In$_3$Te$_4$ (space group #166), Zr on the In site (ZrIn) (site 2 of 2), 1/12 substitution | rVV10 | electronic density of states near the Fermi level (within about 0.4 eV) 0.353 states/eV per atom
Li$_4$Pt$_3$Si (space group #155), Sb on the Si site (SbSi), 1/4 substitution | r²SCAN | electronic density of states near the Fermi level (within about 0.4 eV) 0.253 states/eV per atom
Sc$_4$C$_2$Bi (space group #166) | r²SCAN | lattice constant a 3.397 Å | lattice parameter c 39.03 Å
La$_2$PtPdP$_2$ (space group #187), neutral H interstitial (H$_{i}$), 24-atom host supercell | vdW-DF3-opt1 | electronic density of states near the Fermi level (within about 0.4 eV) 0.318 states/eV per atom
Cu$_2$Al$_4$AsPSe$_4$ (space group #21) | r²SCAN | transverse elastic wave velocity in the polycrystal 2.915 km s⁻¹ | Debye characteristic temperature from elastic data 347.9 K
TiCuAl (space group Amm2) | r²SCAN | lattice constant a 8.068 Å | b-axis length 5.055 Å | lattice parameter c 8.534 Å
K3H2Cl (space group P-3m1) | r²SCAN | elastic constant C$_{44}$ 12.29 GPa | Poisson's ratio (Voigt–Reuss–Hill average) 0.226 | longitudinal acoustic velocity (polycrystalline average) 4.136 km s⁻¹ | transverse elastic wave velocity in the polycrystal 2.462 km s⁻¹ | Debye characteristic temperature from elastic data 274.8 K
Ru$_3$Co$_2$RhAl$_6$ (space group #65) | GGA-PBEsol (remark: doubtful: it relaxed to a cell whose proportions differ from the given one's by over 8%) | electronic density of states near the Fermi level (within about 0.4 eV) 0.566 states/eV per atom | G$_{VRH}$ 117.9 GPa | Hill-averaged Young's modulus 297.2 GPa | frequency of the highest optical mode at Γ in the computed cell 388.8 cm^-1 | enthalpy of mixing ΔH$_{mix}$ from the P4/mmm end members RuCoAl$_2$ and RuRhAl$_2$ 7.798 meV atom⁻¹ | Poisson's ratio (Voigt–Reuss–Hill average) 0.261
YNiIn2 (space group Cmcm), (001) surface, 3.6 Å film | GGA-PBEsol | surface energy 1.44 J/m2
PtZn$_2$Al (space group #194), neutral Al on the Zn site (AlZn), 32-atom supercell, elemental reference states | r²SCAN | E$_f$ -0.55 eV
Mn$_2$Fe$_5$Co (space group #160), (11-20) slab, 4.8 Å thin film | r²SCAN | total magnetic moment per atom 3.00 μ_B/atom
D019 Fe3Ge (space group P63/mmc), Ru substituting for Ge, 1 in 6 | LAK (remark: doubtful: it includes the strain energy of another functional's geometry) | substitutional energy 0.83 eV
MoVSe$_4$ (space group #6) | r2SCAN+D3(BJ) | electronic density of states near the Fermi level (within about 0.2 eV) 0.570 states/eV per atom
CuIn$_3$As$_2$Te$_2$ (space group #115), Mn on the Cu site (MnCu), 1/4 substitution | HSE (remark: doubtful: the moment doesn't fit the electron count, so bands are partly filled on this k-mesh) | theoretical width of the largest electronic gap close to E$_F$ 0.383 eV | theoretical energy separation between the highest filled and lowest empty states 0.000 eV | total spin magnetic moment of the cell 4.75 μB | largest atomic spin magnetic moment 4.598 μB
Ga$_6$P$_2$As$_3$Sb (space group #25) | TASK | theoretical electronic band gap 1.14 eV
inverse Heusler Mn2CoGe (space group F-43m), Cu substituting for Co, 1 in 8 | GGA-PBEsol (remark: doubtful) | substitutional energy 1.11 eV
Ba$_2$Ag (space group #164), (10-10) slab, 12.3 Å thin film | HSE | workfunction 2.29 eV
Mg$_7$Sn (space group #139), (1 0 0) slab, 11.2 Å thin film | GGA-PBEsol | workfunction 3.80 eV
YNi4Sb2 (space group P42/mnm), (100) surface, 11.1 Å film | optPBE-vdW (remark: doubtful: it includes the strain energy of another functional's geometry) | surface energy 1.23 J/m2
Ti$_2$Sn$_3$SSe$_9$ (space group #1), neutral Sn monovacancy (VSn) (site 2 of 3), 30-atom host supercell | HSE12 | electronic density of states near the Fermi level (within about 0.4 eV) 0.195 states/eV per atom
NbMoS2Se2, As substituting for S (next to 1 Mo and 2 Nb) in a sheet, 1 in 12 | HSEsol | electronic density of states near the Fermi level (within about 0.4 eV) 0.310 states/eV per atom
Ti$_2$CSb (space group #194), (10-10) slab, 5.6 Å thin film | HSE | theoretical electronic band gap 0.00 eV
Co3Ni (space group I4/mmm), (100) surface, 7.0 Å film | HSE | electronic density of states near the Fermi level (within about 0.2 eV) 0.217 states/eV per atom | spin polarization around the Fermi energy -10.36 % | largest atomic spin magnetic moment 2.257 μB
Sc2TeSe (space group R-3m) | GAM (remark: doubtful: it includes the strain energy of another functional's geometry) | formation enthalpy -0.78 eV atom⁻¹